Mg2Rh in I4/mmm, (111) top surface, current in that plane and perpendicular to [1-10], single crystal with fully diffuse surfaces; r2SCAN + a Boltzmann size-effect model (remark: not checked against measurements; its bulk resistivity comes from a calculation that missed its lab check); electrical resistivity at T = 295 K for a square cross-section interconnect line with 5 nm width 23.7 μΩ-cm; electrical resistivity at T = 295 K for a square cross-section interconnect line with 10 nm width 14.2 μΩ-cm; electrical resistivity at T = 295 K for a square cross-section interconnect line with 20 nm width 9.35 μΩ-cm
Heusler Cu2TiAl, (110) top surface, current in that plane and perpendicular to [1-10], single crystal with fully diffuse surfaces; r2SCAN + a Boltzmann size-effect model (remark: not checked against measurements; its bulk resistivity comes from a calculation that missed its lab check); electrical resistivity at T = 295 K for a square cross-section interconnect line with 5 nm width 29.7 μΩ-cm; electrical resistivity at T = 295 K for a square cross-section interconnect line with 10 nm width 23.0 μΩ-cm; electrical resistivity at T = 295 K for a square cross-section interconnect line with 20 nm width 19.3 μΩ-cm
Zr3Al in Pm-3m, (110) top surface, current in that plane and perpendicular to [001], single crystal with fully diffuse surfaces; r2SCAN + a Boltzmann size-effect model (remark: not checked against measurements; its bulk resistivity comes from a calculation that missed its lab check); electrical resistivity at T = 295 K for a square cross-section interconnect line with 5 nm width 60.8 μΩ-cm; electrical resistivity at T = 295 K for a square cross-section interconnect line with 10 nm width 48.2 μΩ-cm; electrical resistivity at T = 295 K for a square cross-section interconnect line with 20 nm width 41.8 μΩ-cm
Ta2AlC MAX phase, (0001) top surface, current in that plane and perpendicular to [11-20], single crystal with fully diffuse surfaces; r2SCAN + a Boltzmann size-effect model (remark: not checked against measurements; its bulk resistivity comes from a calculation that missed its lab check); electrical resistivity at T = 295 K for a square cross-section interconnect line with 5 nm width 26.9 μΩ-cm; electrical resistivity at T = 295 K for a square cross-section interconnect line with 10 nm width 18.2 μΩ-cm; electrical resistivity at T = 295 K for a square cross-section interconnect line with 20 nm width 13.7 μΩ-cm
beta′-AgZn, averaged over orientations, single crystal with fully diffuse surfaces; r2SCAN + a Boltzmann size-effect model (remark: not checked against measurements; its bulk resistivity comes from a calculation that missed its lab check); electrical resistivity at T = 295 K for a square cross-section interconnect line with 5 nm width 21.3 μΩ-cm; electrical resistivity at T = 295 K for a square cross-section interconnect line with 10 nm width 13.3 μΩ-cm; electrical resistivity at T = 295 K for a square cross-section interconnect line with 20 nm width 9.19 μΩ-cm; electrical resistivity at T = 295 K for a square cross-section interconnect line with 50 nm width 6.79 μΩ-cm
AuCu3-type YSn3 in Pm-3m, averaged over orientations, single crystal with fully diffuse surfaces; r2SCAN + spin-orbit coupling + a Boltzmann size-effect model (remark: not checked against measurements; its bulk resistivity comes from a calculation that missed its lab check; the phonons aren't converged); electrical resistivity at T = 295 K for a square cross-section interconnect line with 5 nm width 52.0 μΩ-cm; electrical resistivity at T = 295 K for a square cross-section interconnect line with 10 nm width 42.4 μΩ-cm; electrical resistivity at T = 295 K for a square cross-section interconnect line with 20 nm width 37.9 μΩ-cm; electrical resistivity at T = 295 K for a square cross-section interconnect line with 50 nm width 35.3 μΩ-cm
Al4Ca in I4/mmm, (111) top surface, current in that plane and perpendicular to [1-10], single crystal with fully diffuse surfaces; r2SCAN + a Boltzmann size-effect model (remark: not checked against measurements; its bulk resistivity comes from a calculation that missed its lab check); electrical resistivity at T = 295 K for a square cross-section interconnect line with 5 nm width 139 μΩ-cm; electrical resistivity at T = 295 K for a square cross-section interconnect line with 10 nm width 91.8 μΩ-cm; electrical resistivity at T = 295 K for a square cross-section interconnect line with 20 nm width 68.0 μΩ-cm
Cu2Cd Laves phase in P6_3/mmc, (11-20) top surface, current along [0001], single crystal with fully diffuse surfaces; r2SCAN + a Boltzmann size-effect model (remark: not checked against measurements; its bulk resistivity comes from a calculation that missed its lab check); electrical resistivity at T = 295 K for a square cross-section interconnect line with 5 nm width 30.4 μΩ-cm; electrical resistivity at T = 295 K for a square cross-section interconnect line with 10 nm width 19.2 μΩ-cm; electrical resistivity at T = 295 K for a square cross-section interconnect line with 20 nm width 13.5 μΩ-cm
half-Heusler MgNiBi in F-43m, (001) top surface, current in that plane and perpendicular to [110], single crystal with fully diffuse surfaces; r2SCAN + a Boltzmann size-effect model (remark: not checked against measurements; its bulk resistivity comes from a calculation that missed its lab check); electrical resistivity at T = 295 K for a square cross-section interconnect line with 5 nm width 33.7 μΩ-cm; electrical resistivity at T = 295 K for a square cross-section interconnect line with 10 nm width 21.4 μΩ-cm; electrical resistivity at T = 295 K for a square cross-section interconnect line with 20 nm width 15.3 μΩ-cm
LuRu in Pm-3m, (001) top surface, current along [100], single crystal with fully diffuse surfaces; r2SCAN + a Boltzmann size-effect model (remark: not checked against measurements; its bulk resistivity comes from a calculation that missed its lab check); electrical resistivity at T = 295 K for a square cross-section interconnect line with 5 nm width 16.7 μΩ-cm; electrical resistivity at T = 295 K for a square cross-section interconnect line with 10 nm width 11.8 μΩ-cm; electrical resistivity at T = 295 K for a square cross-section interconnect line with 20 nm width 9.27 μΩ-cm
Pd2B in Pnnm, averaged over orientations, single crystal with fully diffuse surfaces; RPBE + a Boltzmann size-effect model (remark: not checked against measurements; its bulk resistivity comes from a calculation that missed its lab check); electrical resistivity at T = 295 K for a square cross-section interconnect line with 5 nm width 44.3 μΩ-cm; electrical resistivity at T = 295 K for a square cross-section interconnect line with 10 nm width 28.9 μΩ-cm; electrical resistivity at T = 295 K for a square cross-section interconnect line with 20 nm width 21.2 μΩ-cm; electrical resistivity at T = 295 K for a square cross-section interconnect line with 50 nm width 16.7 μΩ-cm
PtAg3 in Pm-3m, (001) top surface, current in that plane and perpendicular to [100], single crystal with fully diffuse surfaces; r2SCAN + a Boltzmann size-effect model (remark: not checked against measurements; its bulk resistivity comes from a calculation that missed its lab check); electrical resistivity at T = 295 K for a square cross-section interconnect line with 5 nm width 25.2 μΩ-cm; electrical resistivity at T = 295 K for a square cross-section interconnect line with 10 nm width 13.8 μΩ-cm; electrical resistivity at T = 295 K for a square cross-section interconnect line with 20 nm width 8.02 μΩ-cm
C54 TiSi2 in Fddd, (001) top surface, current along [110], single crystal with fully diffuse surfaces, with a the shortest axis and c the longest; r2SCAN + a Boltzmann size-effect model (remark: not checked against measurements; its bulk resistivity comes from a calculation that missed its lab check); electrical resistivity at T = 295 K for a square cross-section interconnect line with 5 nm width 30.9 μΩ-cm; electrical resistivity at T = 295 K for a square cross-section interconnect line with 10 nm width 20.8 μΩ-cm; electrical resistivity at T = 295 K for a square cross-section interconnect line with 20 nm width 15.7 μΩ-cm
C15 Al2Ca, averaged over orientations, single crystal with fully diffuse surfaces; RPBE + a Boltzmann size-effect model (remark: not checked against measurements; its bulk resistivity comes from a calculation that missed its lab check); electrical resistivity at T = 295 K for a square cross-section interconnect line with 5 nm width 33.2 μΩ-cm; electrical resistivity at T = 295 K for a square cross-section interconnect line with 10 nm width 21.7 μΩ-cm; electrical resistivity at T = 295 K for a square cross-section interconnect line with 20 nm width 16.0 μΩ-cm; electrical resistivity at T = 295 K for a square cross-section interconnect line with 50 nm width 12.7 μΩ-cm
BaAg5 in P6/mmm, (10-11) top surface, current in that plane and perpendicular to [-12-10], single crystal with fully diffuse surfaces; r2SCAN + a Boltzmann size-effect model (remark: not checked against measurements; its bulk resistivity comes from a calculation that missed its lab check); electrical resistivity at T = 295 K for a square cross-section interconnect line with 5 nm width 64.7 μΩ-cm; electrical resistivity at T = 295 K for a square cross-section interconnect line with 10 nm width 44.9 μΩ-cm; electrical resistivity at T = 295 K for a square cross-section interconnect line with 20 nm width 35.2 μΩ-cm
ε-NiIn in P6/mmm, (10-10) top surface, current along [0001], single crystal with fully diffuse surfaces; r2SCAN + a Boltzmann size-effect model (remark: not checked against measurements; its bulk resistivity comes from a calculation that missed its lab check); electrical resistivity at T = 295 K for a square cross-section interconnect line with 5 nm width 11.2 μΩ-cm; electrical resistivity at T = 295 K for a square cross-section interconnect line with 10 nm width 7.39 μΩ-cm; electrical resistivity at T = 295 K for a square cross-section interconnect line with 20 nm width 5.40 μΩ-cm
Mg2Ni3Si Laves phase, (11-20) top surface, current along [1-10-1], single crystal with fully diffuse surfaces; r2SCAN + a Boltzmann size-effect model (remark: not checked against measurements; its bulk resistivity comes from a calculation that missed its lab check); electrical resistivity at T = 295 K for a square cross-section interconnect line with 5 nm width 33.4 μΩ-cm; electrical resistivity at T = 295 K for a square cross-section interconnect line with 10 nm width 23.3 μΩ-cm; electrical resistivity at T = 295 K for a square cross-section interconnect line with 20 nm width 18.1 μΩ-cm
orthorhombic Ni2Si, (010) top surface, current along [100], single crystal with fully diffuse surfaces; r2SCAN + a Boltzmann size-effect model (remark: not checked against measurements; its bulk resistivity comes from a calculation that missed its lab check); electrical resistivity at T = 295 K for a square cross-section interconnect line with 5 nm width 34.9 μΩ-cm; electrical resistivity at T = 295 K for a square cross-section interconnect line with 10 nm width 26.3 μΩ-cm; electrical resistivity at T = 295 K for a square cross-section interconnect line with 20 nm width 21.7 μΩ-cm
CaCu5-type SrCu5 in P6/mmm, averaged over orientations, single crystal with fully diffuse surfaces; r2SCAN + spin-orbit coupling + a Boltzmann size-effect model (remark: not checked against measurements; its bulk resistivity comes from a calculation that missed its lab check); electrical resistivity at T = 295 K for a square cross-section interconnect line with 5 nm width 37.0 μΩ-cm; electrical resistivity at T = 295 K for a square cross-section interconnect line with 10 nm width 24.2 μΩ-cm; electrical resistivity at T = 295 K for a square cross-section interconnect line with 20 nm width 17.7 μΩ-cm; electrical resistivity at T = 295 K for a square cross-section interconnect line with 50 nm width 13.7 μΩ-cm
LiIrIn2 in Fm-3m, averaged over orientations, single crystal with fully diffuse surfaces; PBEsol + a Boltzmann size-effect model (remark: not checked against measurements; its bulk resistivity comes from a calculation that missed its lab check); electrical resistivity at T = 295 K for a square cross-section interconnect line with 5 nm width 27.5 μΩ-cm; electrical resistivity at T = 295 K for a square cross-section interconnect line with 10 nm width 18.0 μΩ-cm; electrical resistivity at T = 295 K for a square cross-section interconnect line with 20 nm width 13.3 μΩ-cm; electrical resistivity at T = 295 K for a square cross-section interconnect line with 50 nm width 10.4 μΩ-cm
B2 ScRu in Pm-3m, (111) top surface, current along [10-1], single crystal with fully diffuse surfaces; r2SCAN + a Boltzmann size-effect model (remark: not checked against measurements; its bulk resistivity comes from a calculation that missed its lab check); electrical resistivity at T = 295 K for a square cross-section interconnect line with 5 nm width 21.6 μΩ-cm; electrical resistivity at T = 295 K for a square cross-section interconnect line with 10 nm width 14.1 μΩ-cm; electrical resistivity at T = 295 K for a square cross-section interconnect line with 20 nm width 10.3 μΩ-cm
D019 Al3Y in P6_3/mmc, averaged over orientations, single crystal with fully diffuse surfaces; r2SCAN + a Boltzmann size-effect model (remark: not checked against measurements; its bulk resistivity comes from a calculation that missed its lab check); electrical resistivity at T = 295 K for a square cross-section interconnect line with 5 nm width 62.0 μΩ-cm; electrical resistivity at T = 295 K for a square cross-section interconnect line with 10 nm width 39.9 μΩ-cm; electrical resistivity at T = 295 K for a square cross-section interconnect line with 20 nm width 28.7 μΩ-cm; electrical resistivity at T = 295 K for a square cross-section interconnect line with 50 nm width 22.1 μΩ-cm
MgZn2-type LuOs2, averaged over orientations, single crystal with fully diffuse surfaces; PBEsol + a Boltzmann size-effect model (remark: not checked against measurements; its bulk resistivity comes from a calculation that missed its lab check; the mean free path is too short for Boltzmann transport to be reliable); electrical resistivity at T = 295 K for a square cross-section interconnect line with 5 nm width 98.9 μΩ-cm; electrical resistivity at T = 295 K for a square cross-section interconnect line with 10 nm width 85.8 μΩ-cm; electrical resistivity at T = 295 K for a square cross-section interconnect line with 20 nm width 79.6 μΩ-cm; electrical resistivity at T = 295 K for a square cross-section interconnect line with 50 nm width 76.1 μΩ-cm
B2 ScAg, (111) top surface, current along [10-1], single crystal with fully diffuse surfaces; r2SCAN + a Boltzmann size-effect model (remark: not checked against measurements; its bulk resistivity comes from a calculation that missed its lab check); electrical resistivity at T = 295 K for a square cross-section interconnect line with 5 nm width 40.5 μΩ-cm; electrical resistivity at T = 295 K for a square cross-section interconnect line with 10 nm width 29.3 μΩ-cm; electrical resistivity at T = 295 K for a square cross-section interconnect line with 20 nm width 23.9 μΩ-cm